Computed values

## amorphous InGaZnO4 cooled from the melt at 270 K/ps, O atom (bonded to 1 Ga and 2 Zn at 1.86 to 1.99 Å), no defects, quench #3
HSE06 on r2SCAN geometries results
remark: such values missed their lab check; a learned potential made the glass
oxygen-17 quadrupolar coupling C_Q: 4.95 MHz